First-principles data

compound; symmetry; system; functional; remark; result; measured
α-aluminum(III) oxide; R-3c; Sn substituting for Al, most favourable atomic arrangement for each defect charge; HSE06; not checked against measurements; "relaxation volume ΔV_rel of the +1 charge state, Fermi energy at the valence band edge 9.0 Å³; relaxation volume at charge +1, Fermi level at the bottom of the conduction band 17.2 Å³; dE_f/dε_∥ ((001) biaxial strain, tension positive, charge state +1, E_F = E_VBM) -159 meV/%; strain derivative of the defect formation energy under uniaxial tension along [100], charge state +1, Fermi level at the VBM -56 meV/%"; -
gaseous Ca(O2CH)2; -; name: bis(formato)calcium; r²SCAN-D4//ωB97X-D3(BJ); not checked against measurements; "vertical ionisation energy (VIE) 9.87 eV; adiabatic IP (cation undergoes rearrangement) 9.69 eV; adiabatic EA 0.36 eV; vertical electron detachment energy of the anion 0.73 eV"; -
uncovered, distorted (100) face of TaN in its cubic phase; -; "surface Ta atom (bonded to 5 N, and to F of the adsorbate; 0.5 Å below the adsorbate-free surface's top heavy atom; one of 2 alike) beside reacted NF3 (split into N (on Ta) and 3 × F (on Ta)), at a coverage of 0.65/nm²"; RPBE ΔSCF on r²SCAN+rVV10 geometries; "its lab check passed, but had no case like this; the thin slab distorts; the surface is metastable, as it has a lower form; the slab is probably too thin, so it may be 0.4 eV off; other products may be lower"; Ta 4f7/2 BE shift from the substrate signal 0.21 eV; -
tetragonal BaTiO3; P4mm; Co on Ba's site, in the growth that favours it most, with chemical potentials relative to the elements of 0 eV for Co and -4.45 eV for Ba; r²SCAN with HSE06 band edges; "the perfect host is probably unstable at 0 K; a lower state may be missing; not checked against measurements"; charge-state +3 formation energy (E_F at the VB maximum) -0.60 eV; -
bond-breaking step that turns adsorbed AlHCl into adsorbed AlH plus chlorine adatom on Al/Ir-terminated IrAl(110); -; -; RPBE//rev-vdW-DF2; "this method puts whole depositions too far uphill; a bond is so stretched that an adsorbate may be little more than its pieces"; ΔE_r (each adsorbed species calculated separately) 1.25 eV; -
bare ruthenium (0001) substrate; -; band of the torsion of CH3 bonded to Ru and Si (2 modes per cell) at the reacting site before the step Cl* + SiMe3* → SiMe3Cl (earlier: SiMe3Cl dissociates at its bond to Cl), computational cell 1.0 nm² in area; rev-vdW-DF2; not checked against measurements; IR intensity per cell with the field normal to the surface 5.8 km/mol; -
gas-phase reaction CH3N(CH3)CHO → HN(CH3)2 + CO; -; -; optB88-vdW//PBE0-D3(BJ); not checked against measurements; ΔH_rxn at 298 K 99.7 kJ mol⁻¹; -
conversion of NH₃* and Cl* to NH₂* and HCl* on the Si-terminated (210) facet of HfSi (unit cell with b < c < a); -; -; harmonic transition-state theory on rev-vdW-DF2; "this method missed its lab check on barriers; freeing the products takes more than this barrier; a reactant or product has no intact minimum"; "log10 of the forward rate constant in site⁻¹ s⁻¹ at 200 °C and unit coverages -6.6; log10 of the forward rate constant in site⁻¹ s⁻¹ at 300 °C and unit coverages -3.1; log10 of the forward rate constant in site⁻¹ s⁻¹ at 400 °C and unit coverages -0.6"; -
In-Zn-O in the amorphous phase (In:Zn at. ratio 1:5); -; "O atom (neighbours Zn at 1.90 Å (which has 3 O), Zn at 1.92 Å (4 O), Zn at 2.01 Å (4 O), Zn at 2.04 Å (4 O); 2.4 Å from the defect) at an O vacancy (charge +2; the missing O was bonded to 4 Zn; nearest metals Zn at 1.9 Å, Zn at 2.3 Å, Zn at 2.3 Å, Zn at 2.6 Å and Zn at 3.1 Å)"; LAK on r²SCAN geometries; "such values missed their lab check; a learned potential made the glass"; "¹⁷O NMR quadrupolar coupling parameter C_Q -1.96 MHz; EFG tensor asymmetry 0.67"; -
cobalt monoaluminide (CoAl); Pm-3m; 1/2[11-1](112) slip; r2SCAN; -; Burgers vector magnitude of the slip 2.445 Å; -
Cl-covered Si(001)-2×1, strained by −3.0% in its plane; -; "reaction Sn (second layer) + Si (top layer) → Sn (top layer) + Si (second layer) (direct exchange between the top two layers; the two bonded atoms swap places directly, with no adatom or vacancy to help), 2.22 nm² cell"; r²SCAN+rVV10; not checked against measurements; "activation energy 2.43 eV; reverse reaction barrier 2.53 eV; overall barrier height, largest energy difference between any state and a later, higher one 2.43 eV"; -
pair of neutral V and Br atoms in vacuum; -; lowest-energy electronic solution found; scalar-relativistic r²SCAN; -; "energy of the HOMO with the atoms 1.2 Å apart -4.03 eV; energy of the HOMO with the atoms 1.3 Å apart -4.10 eV; energy of the HOMO with the atoms 1.4 Å apart -3.83 eV; energy of the HOMO with the atoms 1.5 Å apart -3.79 eV; energy of the HOMO with the atoms 1.6 Å apart -3.35 eV; energy of the HOMO with the atoms 1.8 Å apart -3.67 eV"; -
MgO; Fm-3m; N on O's site, charge 0, spin 1/2, about D3d symmetry, nucleus: O with 6 Mg at 2.10 Å, 5.94 Å from the atom with the most spin, mean of 6 alike; HSE06; -; "¹⁷O A_iso -0.22 MHz; anisotropic ¹⁷O hyperfine coupling constant b (A∥ = a + 2b) -0.23 MHz; oxygen-17 quadrupole coupling constant (QCC) -0.05 MHz; atomic spin population (Voronoi partitioning) 0.001 electrons; integrated p spin density inside the atomic PAW sphere 0.001 electrons"; -
Al(OiPr)3 adsorbed on α-cristobalite SiO2(101) with 4.9 single silanols per nm²; -; adsorbed without dissociation, 0.61/nm²; r²SCAN+rVV10; -; "net Bader charge of the adsorbate 0.10 e; VL shift upon adsorption -0.17 eV"; -
ligand-exchange pathway from Ti(CH₃)Cl₃ + SiH₂Cl₂ to TiCl₄ + SiH₂ClCH₃ in the gas phase; -; -; CCSD(T)//ωB97X-D3(BJ); not checked against measurements; heat of reaction ΔH at 298 K -69.6 kJ mol⁻¹; -
diamond cubic elemental silicon; Fd-3m; substitutional Pt impurity; G0W0 from r²SCAN + r²SCAN relaxation energies; "spin-orbit coupling matters here, and is left out; less sure for a partly filled d or f shell; a charge may not be stable; not converged with the cell's size; not checked against measurements"; (+/2+) defect level above the top of the valence band -0.01 eV; Si (Fd-3m): defect level above the valence band = 0.09 eV (single crystal, for Pt, double donor, +/++, substitutional, DLTS)
SiI₂ on Si-terminated Mo₃Si(110); -; -; r²SCAN+rVV10//rev-vdW-DF2; "the same calculation in rev-vdW-DF2 missed its lab check; some starts fell apart, so it may be short-lived"; "energy of adsorption (negative = exothermic) -3.07 eV; ΔE_f (vs. HI(g), SiH₄(g), H₂(g)) -2.89 eV"; -
H-precovered Si(001)-(2×1), reaction site excepted, with one C atom as the nearest non-bonded top-layer neighbour of like type; -; reaction Si2H6(g) → SiH3* + SiH3* (dissociative adsorption) at the two atoms of one dimer (bare Si and bare Si), slab model with a 2.36 nm² lateral cell; transition-state theory on rev-vdW-DF2//r²SCAN+rVV10; r2SCAN+rVV10 missed its lab check on barriers; "decadic logarithm of the rate per available site in 1/s, from the gas phase over the barrier, at 1 Torr and 400 °C 0.9; decadic logarithm of the rate per available site in 1/s, from the gas phase over the barrier, at 1 Torr and 600 °C 1.1; decadic logarithm of the rate per available site in 1/s, from the gas phase over the barrier, at 1 Torr and 800 °C 1.3; decadic logarithm of the rate per available site in 1/s, from the gas phase over the barrier, at 1 Torr and 1000 °C 1.4; log10 of the rate coefficient in s⁻¹ for crossing the barrier out of the adsorbed state at 400 °C 9.3; log10 of the rate coefficient in s⁻¹ for crossing the barrier out of the adsorbed state at 600 °C 10.0"; -
Al2Y; Fd-3m; randomly placed Y atoms on Al sites, 5.9 per 100 lattice sites, or 9% of the Al sites, atoms at rest, averaged over directions; r²SCAN + Kubo-Greenwood on PBEsol geometries; not checked against measurements; "residual electrical resistivity 161 uOhm cm; specific residual resistivity of the defects ρ_0/c 27 μΩ cm per % of sites"; -
gas-phase reaction SnH2Et2 → SnH2Et + Et; -; -; CCSD(T)//PBE0-D3(BJ); -; DH_298 (bond dissociation enthalpy) 273.9 kJ mol⁻¹; -
surface decomposition of SiH₃N(CH₃)₂* to SiH₂N(CH₃)₂* + H* on the Si termination of NbSi₂(10-12); -; -; harmonic transition-state theory on r²SCAN+rVV10//rev-vdW-DF2; "the same calculation in rev-vdW-DF2 missed its lab check on barriers; it probably has a faster way to split"; "log₁₀ of the forward rate constant k_f (s⁻¹) at 200 °C 13.0; log₁₀ of the forward rate constant k_f (s⁻¹) at 300 °C 13.1; log₁₀ of the forward rate constant k_f (s⁻¹) at 400 °C 13.1; log10(k_rev/s⁻¹) at 300 °C, per site at unit coverages 8.1; log10 of the reactive uptake coefficient per gas-surface collision at T = 300 °C 0.0"; -
amorphous InGaZnO4 (cooled at 3 K/ps); -; "O atom (bonded to 1 In, 1 Ga and 2 Zn; 3.81 Å from the defect) at interstitial H (charge -1; as H on metal; nearest metals Zn at 1.8 Å, In at 2.0 Å, In at 2.4 Å, Ga at 2.7 Å and Ga at 2.7 Å)"; r2SCAN; "not checked against measurements; a learned potential made the glass; usually not the lowest form at this charge; without the cell's charged background, about 0.2 eV higher per unit of positive charge; with the core hole its sign may differ"; "initial-state O 1s core-level binding energy shift relative to the O average in the defect-free film -0.10 eV; O 1s binding energy shift in the initial-state approximation, relative to the same atom without the defect -0.07 eV"; -
reaction CH₂CHCHCH₂* + O* → CH₂CHCHCH* + OH* on the Rh(111) surface; -; -; harmonic transition-state theory on RPBE//rev-vdW-DF2; -; "log10 of the forward rate constant in site⁻¹ s⁻¹ at 200 °C and unit coverages -2.2; log10 of the forward rate constant in site⁻¹ s⁻¹ at 300 °C and unit coverages 0.5; log10 of the forward rate constant in site⁻¹ s⁻¹ at 400 °C and unit coverages 2.4; log10(k_rev/s⁻¹) at 300 °C, per site at unit coverages 3.0"; -
gaseous CH3C(N)NC(CH3)3; -; -; ωB97M-V//ωB97X-D3(BJ); not checked against measurements; adiabatic EA 1.92 eV; -
tetragonal (P42/nmc) ZrO2 with Yb on 6.25% of the cation sites and compensating vacancies on 1.56% of the O sites; -; stress-free, one quasi-random Zr30Yb2O63 cell; r2SCAN; not checked against measurements; "shortest lattice parameter of the pseudocubic cell 5.104 Å; intermediate axis length of the pseudocubic unit cell 5.109 Å; longest pseudocubic lattice parameter 5.203 Å"; -
gaseous CF3NO⁺; -; doublet, cation of: trifluoronitrosomethane; ωB97X-D3(BJ); -; "distance between bonded carbon and fluorine atoms 1.266 Å; distance between C and N 2.035 Å; distance between N and O 1.110 Å"; -
polar orthorhombic (Pca21) ZrO2 with Sr on 3.12% of the cation sites and compensating vacancies on 1.56% of the O sites; -; (001) film at -3% biaxial strain, one quasi-random Zr31SrO63 cell; LDA; not checked against measurements; "a 5.066 Å; cell length b 4.871 Å; lattice parameter c 5.168 Å"; -
gas-phase ion-pair formation e⁻ + MoCl4(PMe3)2 → MoCl3(PMe3)2⁺ + Cl⁻ + e⁻; -; -; PBE0-D3(BJ)//ωB97X-D3(BJ); not checked against measurements; reaction threshold energy from thermochemistry at 0 K 5.60 eV; -
In-Ga-O in the amorphous phase (In:Ga at. ratio 1:5); -; "O vacancy (charge +1; the missing O was bonded to 4 Ga; nearest metals Ga at 1.9 Å, Ga at 2.1 Å, Ga at 2.4 Å, Ga at 2.4 Å and Ga at 3.2 Å)"; LAK on r²SCAN geometries; "not checked against measurements; a learned potential made the glass; this form is never the stable one in HSE06"; "overall ESR hyperfine broadening from In, Ga and H nuclei (standard deviation σ) 106.3 mT; rms width of the whole ESR spectrum from In, Ga and H hyperfine coupling with the dominant nucleus omitted 23.5 mT; spin participation number divided by the number of atoms in the cell (N ≈ 180) 0.028"; -
the reaction CH3CHCH2* → CH3CHCH* + H* on Si-terminated PtSi(011) (axes b < a < c); -; -; harmonic transition-state theory on RPBE//rev-vdW-DF2; -; "log₁₀ of the forward rate constant k_f (s⁻¹) at 200 °C -4.6; log₁₀ of the forward rate constant k_f (s⁻¹) at 300 °C -1.6; log₁₀ of the forward rate constant k_f (s⁻¹) at 400 °C 0.6; log10(k_rev/s⁻¹) at 300 °C, per site at unit coverages -2.8; log10 of the reactive uptake coefficient per gas-surface collision at T = 300 °C -10.4"; -
F- and NH-containing amorphous Si₃N₄ after atomic rearrangement; -; recoil ejection of SiF from the surface, individual trajectory after a 16.52 eV surface-normal kick toward the vacuum on SiF as a whole, linked to the slab by 3 Si–N bonds, its Si located 1.49 Å below the uppermost atom, 1.16 nm² cell at 0 K; r²SCAN molecular dynamics; a learned potential made the glass; "restoring force on SiF at 6.61 fs 7.73 eV/Å; restoring force on SiF at 13.58 fs 9.27 eV/Å; restoring force on SiF at 22.93 fs 5.33 eV/Å; restoring force on SiF at 33.41 fs 2.37 eV/Å; restoring force on SiF at 46.91 fs 1.89 eV/Å; restoring force on SiF at 63.41 fs 1.59 eV/Å"; -
gaseous BF(NH2); -; name: amidofluoroboron; binary-encounter-Bethe (BEB) theory on Hartree-Fock orbitals with an ωB97M-V threshold; not checked against measurements; "Maxwellian-averaged ionization rate coefficient at an electron temperature of 2 eV 1.6e-16 m³/s; Maxwellian-averaged ionization rate coefficient at an electron temperature of 3 eV 1e-15 m³/s; Maxwellian-averaged ionization rate coefficient at an electron temperature of 5 eV 6e-15 m³/s; Maxwellian-averaged ionization rate coefficient at an electron temperature of 10 eV 3.1e-14 m³/s"; -